With CCSD(T)//ωB97X-D3(BJ), we obtain for the gas-phase dissociative ionization e⁻ + SiPhF2 → SiPhF⁺ + F + 2 e⁻ (remark: not checked against measurements) a 0 K thermochemical threshold energy of 13.47 eV.

Calculations on a defect pair of substitutional iron on the gallium site and substitutional scandium on the gallium site in α-GaN (charge 0, spin 5/2, about C1 symmetry, nucleus: Ga with 4 N at 1.94 to 1.95 Å, 3.21 Å from the atom with the most spin) with r2SCAN on HSE06 geometries yield an atomic spin population (Voronoi partitioning) of 0.011 electrons.